DFT results

We ran r2SCAN meta-GGA on FeSiB (Cmcm) and found that its volumetric mass density is 5.26 g/cc, its energy above the lowest-energy combination of other phases is 291 meV atom⁻¹, its atomisation energy per atom is 5.11 eV atom⁻¹ and its electronic DOS g(EF) is 0.33 per eV per atom. We ran r2SCAN meta-GGA on the (001) face of marcasite-type OsP₂ and found that its E_surf is 2.1 J/m2. We ran r2SCAN meta-GGA on K2MgF4 (I4/mmm) and found that its formation energy is -3.4 eV atom⁻¹. When Sr4IrO6 (R-3c) is calculated with r2SCAN meta-GGA, the shear modulus G is 51 GPa and the Young's modulus of elasticity is 133 GPa. When BaCuSb (P6₃/mmc) is calculated with r2SCAN+rVV10, the formation energy is -0.8 eV atom⁻¹. When ZrRhSn (P6̄2c) is calculated with r2SCAN+DMFT at 600 K with a fixed double counting, paramagnetic, the charge gap of the paramagnetic DMFT solution is 0.0 eV, the m*/m_DFT from DMFT is 1.03, the linear specific-heat coefficient γ (DMFT, per f.u.) is 3.4 mJ/(mol K²), the instantaneous local moment from dynamical mean-field theory is 1.191 μ_B and the local magnetic moment at long times in dynamical mean-field theory is 0.03 μ_B. We ran r2SCAN meta-GGA on the (11̄0) face of Li₂Mn₃O₇ (P1̄) (remark: may be polar) and found that its E_surf is 0.8 J/m2. We ran derived from the RPA on the spins' coupling (on r2SCAN+U's orbitals) on betaII-Li₂FeSiO₄ (remark: too small to rank the orders) and found that its ΔE_RPA = E(FM) − E(lowest antiparallel order) is 4 meV per magnetic atom.